First-principles data

According to r2SCAN meta-GGA, one additional H atom incorporated in an amorphous W₂C matrix (in one cell, at the highest saddle of the easiest endless path, with nearby atoms W 1.76, W 1.77, W 1.81 Å away, without zero-point energy) (remark: not checked against measurements; for H in metallic glasses such barriers are mostly above the measured ones; a learned potential made the glass) has an E_a,perm (per atom, vs. H₂ gas) of 0.90 eV and an E_a for diffusion of 1.13 eV.